Simulation summary

* (100)-oriented orthorhombic Pt2GeSi surface [Pmn21], 5.5 Å thick film: DFT-PBE density of states within about 0.2 eV of the Fermi level 0.474 states/eV per atom
* CuNi3, slab model of the (111) surface, roughly 8 Å in thickness, outermost Cu sites occupied by Co: DFT (r2SCAN) density of states within about 0.2 eV of the Fermi level 0.918 states/eV per atom, spin polarisation near the Fermi level -73.44 %, largest spin moment on one atom 2.089 μB
* orthorhombic MnP [Pnma]: DFT (r2SCAN) density of states within about 0.2 eV of the Fermi level 0.996 states/eV per atom
* (010)-oriented orthorhombic Pd3P surface [Pnma], 7.4 Å thick film: DFT (LDA) density of states within about 0.2 eV of the Fermi level 0.396 states/eV per atom
* (010)-oriented orthorhombic CoPtSi2 surface [Pmc21], 17.7 Å thick film: DFT-PBEsol density of states within about 0.2 eV of the Fermi level 0.294 states/eV per atom
* VZn3 [Pm-3m]: WC density of states within about 0.2 eV of the Fermi level 0.475 states/eV per atom, mean Fermi velocity 3.716 10⁵ m/s
* (110)-oriented cubic BeCo2Si surface [Fm-3m], 5.6 Å thick film: DFT-PBEsol density of states within about 0.2 eV of the Fermi level 0.735 states/eV per atom
* Sc2CSe [R-3m]: revPBE density of states within about 0.2 eV of the Fermi level 0.081 states/eV per atom
* (010)-oriented orthorhombic CoNiGeSi surface [Pmn21], 15.8 Å thick film: DFT-PBEsol density of states within about 0.2 eV of the Fermi level 0.635 states/eV per atom
* CoGa3 [P42/mnm], (100) surface, 6.3 Å film: DFT (LDA) density of states within about 0.2 eV of the Fermi level 0.810 states/eV per atom
* rhombohedral CaMgGe2Si2 [R3m]: DFT (r2SCAN) density of states within about 0.2 eV of the Fermi level 0.163 states/eV per atom
* (101)-oriented tetragonal Th2Ag surface [I4/mcm], 6.8 Å thick film: DFT-PBEsol density of states within about 0.2 eV of the Fermi level 1.514 states/eV per atom